Computed values

## (110) surface of silicon with every outermost atom terminated by a single fluorine atom, etch step F2(g) → F (on the site's own Si and its neighbour Si) + F (on the site's own Si), with the surface's Si-Si parted (the first reaction of F2 near the Si-Si back bond of (*Si)(*SiF)SiF2; once the site has reacted with 1 F2), in-plane cell area of 1.25 nm²
rev-vdW-DF2//r2SCAN+rVV10 results
remark: not checked against measurements
initial-state adsorption energy Ead (negative for binding): -0.12 eV
reaction energy from separated reactants to product: -6.69 eV